| compound | symmetry | theory | result |
|---|---|---|---|
| Mg5InAl2 | I4/mcm | DFT-r2SCAN | mean Mg Bader volume 8.9 Å³; mean In Bader volume 51.7 Å³; mean Al Bader volume 39.3 Å³ |
| CaIrPtGa2 | P4/nmm | DFT-r2SCAN | mean Ca Bader volume 13.3 Å³; mean Ir Bader volume 26.8 Å³; mean Pt Bader volume 22.9 Å³; mean Ga Bader volume 14.2 Å³ |